Simulation summary

Within r²SCAN + harmonic transition-state theory, Si_2O≡Si dangling bond near the Si(001)/Al2O3 interface (0.6 Å into the Si from interface 1, the upper (001) face of Si against Al2O3, total charge 0, reaction: Si-H → bare Si + H on a nearby anion) (remark: one path at one site in one model; only H's modes are counted; no tunnelling; the same calculation in HSE06 missed its lab check) is found to have a kinetic isotope effect on the forward rate, hydrogen over deuterium (at 125 °C) of 2.1 and a kinetic isotope effect on the forward rate, hydrogen over deuterium (at 400 °C) of 1.7. Within r²SCAN + harmonic transition-state theory, an O vacancy close to the o-HfO2(100)/a-SiO2 heterointerface (5.8 Å into the orthorhombic HfO2 from interface 1, total charge +1, reaction: H in the O vacancy → the vacancy + H on a nearby anion) (remark: one path at one site in one model; only H's modes are counted, with one too many at the saddle; no tunnelling; not checked against measurements) is found to have a kinetic isotope effect on the forward rate, hydrogen over deuterium (at 125 °C) of 0.7 and a kinetic isotope effect on the forward rate, hydrogen over deuterium (at 400 °C) of 0.8.